At the r²SCAN level, a (11-20)-oriented surface of Ti4C3O (R-3m, rhombohedral) (film thickness 4.6 Å) shows a γ_surf of 3.4 J m-2.